Calculated properties

formula  symmetry  case  measured  theory  net magnetic moment μ [μ_B/atom]
LaCmBr3Cl3  #174  +3% strain along the [11-20] axis, no transverse cell relaxation  -  MVS  0.88
Li2USe3  #12  -  -  PBEsol  0.33
Mn3Pd5  #123  ferromagnetic configuration  -  LDA  1.66
Nb3CrC2N2  P3m1  spins alternating (0001) planes  -  v2-sregTM  0.00
CrMnSb2O8  #65  under +0.75% shear between [010] and [100]  -  optPBE-vdW  0.57
MnFe2Pt2Co5  #99  -  -  optB88-vdW  1.66
CoNiPt6  I4/mmm  -  -  r2SCAN  0.66
VMn2GaO6  #146  (0001)-plane biaxial strain: +1.6%  -  HSE06  1.00
Ni5Au3  #65  -  -  PBEsol  0.27
K2BaIrO4  #119  -  -  AK13  0.00
PtNi3  #139  ferromagnetic configuration  Ni0.75Pt0.25 (alloy): saturation moment per atom 0.44 μB  r2SCAN  0.68
MnTeS2  #166  -  -  HSE06  1.01
BaVI4  #10  120-degree spiral spin configuration  -  LDA+U  0.00
Mn6CoNi  P-6m2  -  -  PBEsol  0.00
2H delafossite copper(I) chromite  -  up-down-up-down spin configuration  -  HSE06  0.00
MnCo5Ga2  #139  -  -  r2SCAN  1.30